crystal & symmetry & system & theory & result \\
\hline
YBiSe3 & P21/m & - & HSE06+SOC & S (undoped, τ ∝ 1/DOS, 600 K) -240 μV/K; S (undoped, τ ∝ 1/DOS, 900 K) -150 μV/K \\
Al$_2$La$_6$GeS$_{14}$ & P3 & - & DFT (r2SCAN) & position of the strongest Raman peak 366 cm⁻¹; area percentage of the strongest Raman peak 25; scattering efficiency of the strongest Raman-active phonon 560 ×10⁻⁹ per cm per sr; spectrally integrated Raman efficiency (all bands) 2200 ×10⁻⁹ per cm per sr; Tr(ε$_∞$)/3 6.27 \\
β-titanium tribromide & - & - & r²SCAN+U+rVV10 & square root of the c-axis mean-square displacement (MSD) of Ti at 298 K 0.117 Å; rms thermal displacement of Ti atoms normal to the c axis at 298 K 0.149 Å; square root of the c-axis mean-square displacement (MSD) of Br at 298 K 0.139 Å; rms thermal displacement of Br atoms normal to the c axis at 298 K 0.167 Å \\
InSbSe & Cm & - & r²SCAN+SOC & ratio of electrical conductivity to relaxation time at 600 K without doping 4.5e-05 ×10¹⁸ per Ω m s; ratio of electrical conductivity to relaxation time at 900 K without doping 0.0039 ×10¹⁸ per Ω m s \\
Mg2CdTe3 & Cc & - & r²SCAN+rVV10 and r²SCAN & effective LO phonon energy ħω_LO 28 meV \\
CrMgSe$_2$ & P4/mmm & - & DFT (r2SCAN) & average Mg vibrational frequency ω$_{av}$ 214 cm⁻¹; average Cr vibrational frequency ω$_{av}$ 154 cm⁻¹; average Se vibrational frequency ω$_{av}$ 130 cm⁻¹ \\
Cr4GeSe8 & F-43m & at 300 K & DFT (r2SCAN) & Λ$_{median}$ of heat-carrying phonons 130 nm; median group velocity of heat-carrying phonons 2.1 km/s; thermal-conductivity-weighted median phonon lifetime 50 ps \\
SiO2 & I-42d & - & DFT (r2SCAN) & specific heat c at T = 300 K 0.738 J g⁻¹ K⁻¹ \\